DFT results

r²SCAN gives the (01-15) surface plane of LaCuRe2O6 (space group R32, No. 155) a WF of 4.25 eV.
r²SCAN gives the (100) surface of Mn4IrGa (space group P21/m) a WF of 3.43 eV.
r²SCAN predicts that the (012) surface plane of CoGe (space group P2_1/c, No. 14) has a WF of 4.55 eV.
r²SCAN predicts that the (100) surface plane of CaMgPb (space group Pnma, No. 62) has a WF of 2.25 eV.